formula & system & method & remark & enthalpy relative to the C2/m structure [meV/atom] \\
\hline
simple cubic selenium & pressure: 4.5 GPa & PBE+D3(BJ) & doubtful & 1.29 \\